Computed values

formula & symmetry & system & functional & 50% quantile of the κ$_L$-weighted phonon frequency distribution [1/cm] & 90% quantile of the κ$_L$-weighted phonon frequency distribution [1/cm] \\
\hline
NaSi (sodium silicide) & No. 15 & 300 K & DFT-r2SCAN & 38 & 131 \\
SrSnSi$_3$O$_9$ & No. 188 & 300 K & DFT-r2SCAN & 56 & 273 \\
CaMgSe2 & R-3m & at 600 K & DFT-r2SCAN & 84 & 149 \\
Ba$_3$GdRe$_2$O$_9$ & No. 194 & 300 K & DFT-r2SCAN & 49 & 239 \\
CuHg$_2$AlS$_4$ & No. 82 & 300 K & DFT-r2SCAN & 21 & 83 \\
MgMn2(PO4)2 & P-1 & at 600 K & r2SCAN+U & 67 & 241 \\
SnGeSe$_2$ & No. 26 & 600 K & r2SCAN+rVV10 & 39 & 97 \\
AgBO$_2$ (silver metaborate) & No. 122 & 300 K & DFT-r2SCAN & 75 & 394 \\
SnP2O6F2 & P-3 & at 300 K & r2SCAN+rVV10 & 56 & 133 \\
LiLa$_2$SbO$_6$ & No. 14 & 300 K & DFT-r2SCAN & 51 & 134 \\
BeS & P42/mnm & at 600 K & DFT-r2SCAN & 138 & 257 \\
double perovskite Ba$_2$CaIrO$_6$ & - & 600 K & DFT-r2SCAN & 74 & 274 \\
PdSe (palladium(II) selenide) & No. 84 & 600 K & DFT-r2SCAN & 37 & 99 \\
Pt4SeS3 & P-4m2 & at 600 K & DFT-r2SCAN & 57 & 122 \\
BaSrSiO$_4$ & No. 19 & 300 K & DFT-r2SCAN & 54 & 192 \\
half-Heusler LuNiBi & - & 600 K & DFT-r2SCAN & 57 & 113 \\